- Sn2AuNi5 (Amm2), at 5 GPa: DFT-PBEsol mean atomic volume 13.1 A^3/atom
- TiZnPbS4 (R3m): PBE+D3(BJ) formation energy per atom -0.81 eV atom⁻¹
- HfAl2BaO6 (R32): DFT-r2SCAN electron effective mass 0.60 m_0
- Nb4TaN5 (P-6m2), +0.5% biaxial strain in the (0001) plane: DFT-PBEsol mean atomic volume 10.7 A^3/atom